compound  symmetry  functional  remark  energy of mixing from Zn3S2Se and Zn3S2Te in the R3 structure [meV/atom]
Zn6S4TeSe  R3, rhombohedral  PBE+D2  doubtful: it includes the strain energy of another functional's geometry  1.409